DFT results

compound & symmetry & case & theory & result \\
\hline
RbNiBr$_3$ & P6$_3$/mmc & - & r²SCAN+rVV10 & formation energy -1.21 eV/atom \\
AlB$_3$O$_3$N(BO$_3$) & P-6 & - & r2SCAN meta-GGA & volume 10.2 Å³/atom \\
Ba$_4$Fe$_4$O$_{11}$ & Cmmm & element: F & r²SCAN+U & mean binding energy of F in the voids 3.03 eV per atom; swelling on filling with F 0.0 %; energy above rivals once filled with F 44 meV per atom; size of the change of volume for each F atom added 0.1 Å³; mean binding energy of the F that fills it 3.03 eV \\
Bi$_2$Cl$_9$ & R-3 & - & r2SCAN meta-GGA & net magnetic moment 0.00 μB/atom \\